Simulation summary

r2SCAN+rVV10 run on fluorinated (-111) facet of m-HfO2 (θ_F = 18.3 nm⁻²), F atom (bonded to C; F-C 1.31 Å; one of 4 alike) of intact adsorbed hexafluorobutadiene, θ = 0.76 nm⁻² (remark: the surface is metastable, as it has a lower form) finished: height z (z = 0 at the top heavy atom of the adsorbate-free surface) = 1.5 angstrom
r2SCAN+rVV10 run on hydroxylated α-Al2O3(0001), with 15.3 bridging OH per nm², C atom (in C2H5Al; bonded to 2 H, C and Al) of the adsorbed product of the step O-H* + O-AlEt2* → (O)2AlEt* + C2H6 (earlier: AlEt3 monomer binds at O-H and loses Et as C2H6), coverage 0.73 per nm² (remark: the product may have lower forms) finished: height z (z = 0 at the top heavy atom of the adsorbate-free surface) = 2.6 angstrom
r2SCAN+rVV10 run on bare monoclinic-phase ZrO2 (-111) substrate, Cl atom (in Cl5W; bonded to W; Cl-W 2.31 Å) of reacted WCl6 (split into Cl5W (on O and Zr) and Cl (on Zr)), θ = 0.75 nm⁻² (remark: other products may be lower) finished: height z (z = 0 at the top heavy atom of the adsorbate-free surface) = 4.2 angstrom
r2SCAN+rVV10 run on bare (10-10) face of AlN, C atom (bonded to O and W; C-O 1.21 Å, C-W 1.95 Å; one of 2 alike) of intact adsorbed W(CO)6, θ = 1.08 nm⁻² (remark: at best metastable, as a reacted form is lower; a bond of the surface opens) finished: height z (z = 0 at the top heavy atom of the adsorbate-free surface) = 2.5 angstrom
r2SCAN+rVV10 run on bare (100) face of MgO, F atom (bonded to C; F-C 1.37 Å) of intact adsorbed hexafluorobutadiene, θ = 0.71 nm⁻² (remark: at best metastable, as a reacted form is lower) finished: height z (z = 0 at the top heavy atom of the adsorbate-free surface) = 4.6 angstrom
r2SCAN+rVV10 run on clean β-Si3N4(0001) slab, C atom (bonded to 3 C and N; C-C 1.53 Å, C-N 1.56 Å) of intact adsorbed SiH2(NHtBu)2, θ = 0.67 nm⁻² (remark: the surface is metastable, as it has a lower form; partly dissociated, with a bond stretched by over 18%; at best metastable, as a reacted form is lower) finished: height z (z = 0 at the top heavy atom of the adsorbate-free surface) = 2.6 angstrom
r2SCAN+rVV10 run on adsorbate-free Ir(111), O atom (in C5O5W; bonded to C; O-C 1.14 Å; one of 3 alike) of the adsorbed product of the step W(CO)6 → W(CO)5* + CO*, θ = 0.98 nm⁻² (remark: the product may have lower forms) finished: height z (z = 0 at the top heavy atom of the adsorbate-free surface) = 3.6 angstrom
r2SCAN+rVV10 run on bare hexagonal La2O3(0001), F atom (in F4S; bonded to S; F-S 1.58 Å) of reacted SF6 (split into F4S (on La) and 2 × F (on La)), coverage 0.83 per nm² (remark: other products may be lower) finished: height z (z = 0 at the top heavy atom of the adsorbate-free surface) = 3.8 angstrom